First-principles data

Cu(111) (clean surface), reaction [C4H9S]* + SiH(NMe2)3 → NMe2* + [C4H9S]SiH(NMe2)2 (SiH(NMe2)3 = tris(dimethylamino)silane) at a full inhibitor layer of butanethiol (bound by BuSH → C4H9S* + ½ H2; 6.1 per nm²), less one molecule per cell,, 10 Pa gas pressure, 1.48 nm² cell; transition-state theory on optB88-vdW//r2SCAN+rVV10 (remark: not checked against measurements; from a constrained structure, not a true saddle; with estimated vibrations); log10 of the rate constant from the adsorbed state in s⁻¹ at 250 °C -21.7
disordered RuO2 layer on Ru(0001), with 3.8 OH per nm² (a model of ruthenium's native oxide), reaction RuCpEt(CO)2 → Ru(C5H5)(CO)2* + Et* (RuCpEt(CO)2 = dicarbonyl(cyclopentadienyl)(ethyl)ruthenium), 1.57 nm² cell, gas at 10 Pa; transition-state theory on optB88-vdW//r2SCAN+rVV10 (remark: r2SCAN+rVV10 missed its lab check on sticking probabilities; its electronic state is in doubt; one patch of a glass that a learned potential made; with estimated vibrations); log10 of the rate constant from the adsorbed state in s⁻¹ at 250 °C 5.4
amorphous Al2O3 bearing 7.2 fluorine atoms per square nanometer, reaction HfCl4 → HfCl3* + Cl* at a full inhibitor layer of (dimethylamino)trimethylsilane (bound by SiMe3(NMe2) → SiMe3(NMe2)*; 0.9 per nm²), 10 Pa gas pressure, 1.11 nm² cell; transition-state theory on ωB97M-V//r2SCAN+rVV10 (remark: not checked against measurements; from a constrained structure, not a true saddle; one patch of a glass that a learned potential made; the slab has a lower form; with estimated vibrations); log10 of the rate constant from the adsorbed state in s⁻¹ at 250 °C 6.8
OH-covered m-HfO2(-111) (terminal hydroxyls: 2.3 nm⁻², bridging hydroxyls: 2.3 nm⁻²), reaction Hf(NMe2)4 → Hf(NMe2)3* + NMe2* (Hf(NMe2)4 = tetrakis(dimethylamido)hafnium) at a full inhibitor layer of aniline (bound by aniline + OH* → C6H6N* + H2O; 4.6 per nm²), less one molecule per cell,, 10 Pa gas pressure, 1.31 nm² cell; transition-state theory on ωB97M-V//r2SCAN+rVV10 (remark: not checked against measurements; from a constrained structure, not a true saddle; with estimated vibrations); log10 of the rate constant from the adsorbed state in s⁻¹ at 250 °C -31.7